- Pt3Ga in Fmmm: HSE06 DOS within ~0.4 eV of E<sub>F</sub> 0.627 states/eV per atom, maximum phonon frequency at Γ (simulation cell) 190.5 cm^-1
- SnGe<sub>2</sub> in #164, ε<sub>biax</sub> = +1% in the (0001) plane: LDA calculated energy band gap 0.00 eV
- Ga<sub>3</sub>BP<sub>4</sub> in #160: GW (G₀W₀@r2SCAN) calculated energy band gap 1.63 eV
- Pd<sub>4</sub>Se in #114, uniaxially strained by +3.6% along [001], zero transverse strain: AM05 calculated energy band gap 0.00 eV [measured: unstrained Pd4Se (P-421c): band gap 0 eV (a metal, no gap)]